Calculated properties

We ran DFT-r2SCAN on a (001)-oriented tungstic oxide surface [P4/nmm] (remark: may be polar) and found that its surface energy is 2.13 J/m².
When LiLa<sub>4</sub>CoO<sub>8</sub> [Cmmm] is calculated with DFT-HSE06, the theoretical band gap is 3.49 eV.
When UNbC<sub>2</sub> [R-3m] is calculated with DFT-PBEsol, the net moment is 0.00 μB per atom.
When the (100) surface of K2BeSnTe4 [I-42m] is calculated with r2SCAN+rVV10, the surface energy is 0.33 J/m².
We ran r2SCANh on GaB<sub>15</sub>As<sub>8</sub>P<sub>8</sub> [C2] and found that its volume is 13.0 Å³ per atom.
We ran optB86b-vdW on alpha-platinum(IV) oxide [P-3m1] and found that its density is 10.71 g/cm³ and its energy above competing phases is 45 meV/atom. Experiment gives it a density of 10.2 g/cm³.
When a Zn interstitial defect (Zn<sub>i</sub>) in La<sub>3</sub>Al<sub>5</sub>O<sub>12</sub> garnet is calculated with r2SCAN, against HSE06's band edges, the defect's deepest level, from the nearer band edge is 1.08 eV.
When ordered In<sub>0.5</sub>Al<sub>0.5</sub>P [P-4m2] is calculated with r2SCANh, the energy of formation is -0.57 eV per atom.
When chalcopyrite BeSiAs<sub>2</sub> is calculated with HSE06+D3, the energy of formation is -0.28 eV per atom.
When a neutral vacancy on the N sublattice (V<sub>N</sub>) in La<sub>3</sub>Co<sub>4</sub>B<sub>4</sub>N<sub>3</sub> [I4/mmm] is calculated with DFT-r2SCAN, the change of the net moment by a vacancy is 0.00 μB.
When CaSn<sub>7</sub>(SCN)<sub>8</sub>F<sub>8</sub> [Cm] is calculated with r2SCAN+rVV10, the density is 3.24 g/cm³, the energy above competing phases is 270 meV/atom and the cohesive energy is 4.72 eV/atom.
We ran DFT-r2SCAN on LaMg<sub>3</sub>Ag<sub>2</sub> [P6/mmm] and found that its shear modulus is 23 GPa and its Young's modulus is 60 GPa.
When Rb2Mo3O10 [C2/c] is calculated with DFT-HSE06, the theoretical least direct gap is 5.13 eV, the theoretical band gap with spin-orbit coupling is 5.06 eV, the density is 3.73 g/cm³ and the energy above competing phases is -19 meV/atom.
When a (231)-oriented HfOsSi surface [Ima2] is calculated with DFT-r2SCAN, the surface energy is 2.27 J/m².
When KLi<sub>2</sub>AsSe<sub>4</sub> [I-42m] is calculated with DD-r2SCANH with spin-orbit coupling, the theoretical band gap is 2.33 eV.
When the (10-12) surface of MnFe2Co3 [P-3m1] (slab: large) is calculated with DFT-r2SCAN, the adsorption energy of H2O by r2SCAN is -0.59 eV, the adsorption energy of NH3 by r2SCAN is -0.91 eV and the adsorption energy of H2O less that of NH3 by r2SCAN is 0.32 eV.